Simulation summary

ordered Cd<sub>0.5</sub>Hg<sub>0.5</sub>Se<sub>0.5</sub>S<sub>0.5</sub> (R3m), (1+1) SL | r²SCAN+rVV10 | DOS within ~0.4 eV of E<sub>F</sub>: 0.365 states/eV per atom
C14 Nb<sub>2</sub>Co<sub>3</sub>Si | DFT-r2SCAN | DOS within ~0.4 eV of E<sub>F</sub>: 1.050 states/eV per atom
Hf2Zr2MnFe3 (P4/mmm), 4 + 4 superlattice | BEEF-vdW (remark: doubtful: the average over energy may be far from the value at the Fermi level itself, and can even change the other way) | DOS within ~0.4 eV of E<sub>F</sub>: 0.689 states/eV per atom
Co2 Ni3 Pd1 (P3m1) | DFT-r2SCAN | DOS within ~0.4 eV of E<sub>F</sub>: 1.069 states/eV per atom | spin polarization P close to the Fermi level: -73.47 % | maximum atom-resolved spin moment: 2.092 μ_B
MoWCo8Pt2 (P-4m2), 1 + 1 superlattice | r²SCAN+rVV10 (remark: doubtful) | DOS within ~0.4 eV of E<sub>F</sub>: 0.895 states/eV per atom | spin polarization P close to the Fermi level: -46.39 % | maximum atom-resolved spin moment: 1.826 μ_B
Ir4SiGe (Pmc21), 1 + 1 superlattice | optB86b-vdW | DOS within ~0.4 eV of E<sub>F</sub>: 0.530 states/eV per atom
niobium(IV) sulfide (NbS<sub>2</sub>) (R3m) | r²SCAN+D3(BJ) | DOS within ~0.4 eV of E<sub>F</sub>: 0.575 states/eV per atom
Nb2 S1 Te2 (C2/m) | WC | DOS within ~0.4 eV of E<sub>F</sub>: 0.387 states/eV per atom